We ran LAK on r2SCAN geometries on an In atom (bonded to 6 O at 2.05 to 2.47 Å) in am-In2O3 (sample 1, generated by quenching, no defect introduced) (remark: such values missed their lab check, which had only other elements; a learned potential made the glass) and found that its C_Q (e²qQ/h) of ¹¹⁵In is 205 MHz.